Computed values

| compound | space group | case | functional | result | lab value |
|---|---|---|---|---|---|
| AlAgO3 | Pm-3m | - | GGA-PBEsol | lowest ω_opt(Γ) (< 0 if imaginary) -328.4 cm-1 | - |
| FePd | P-6m2 | - | revTPSS | average DOS within approximately ±0.2 eV of the Fermi level 0.917 states/eV per atom; average Fermi velocity 3.421 10⁵ m/s; spin polarisation near the Fermi level -70.07 %; largest on-site spin moment 2.865 μ_B | FePd (CuAu type, P4/mmm): ordered moment = 2.9 μB (for Fe, ordered state) |
| YSc3InN5 | Cm | - | GGA-PBEsol | cell length a 10.78 Å; b 3.255 Å; c-axis lattice parameter 7.929 Å; density ρ 5.605 g/cm³; mean nearest-neighbour distance 2.244 Å; lattice angle β of the conventional cell 119.5 degrees | - |
| cubic GaN | - | biaxial ε∥ = +1.6%, (001) plane | MACE-MPA-0 (machine-learned potential) | strain energy per atom 3.953 meV/atom; mean biaxial stress (tension positive) 3.382 GPa | - |
| TaSbO5 | Pm | - | GGA-PBEsol | calculated band gap 1.02 eV | - |
| ZnTe | F-43m | biaxial ε∥ = +2.4%, (001) plane | r²SCAN | strain energy per atom 6.640 meV/atom; mean biaxial stress (tension positive) 1.508 GPa | - |
| rock-salt VC | Fm-3m | under an applied pressure of 15 GPa | GGA-PBEsol | cell length a 4.059 Å; density ρ 6.254 g/cm³; mean nearest-neighbour distance 2.029 Å; minimum first-shell coordination distance d_min of C 2.029 Å; d_max from C to its first coordination shell 2.029 Å; ΔV/V -4.114 % | VC (B1 (NaCl), Fm-3m) at ambient pressure: a = 4.159 Å (MC_x); VC (cubic, Fm-3m) at ambient pressure: density = 5.649 g/cm³ |
| In4P3N | P-43m | biaxial ε∥ = +1.6%, (001) plane | GFN1-xTB (tight binding) | volume 24.5 A^3/atom | - |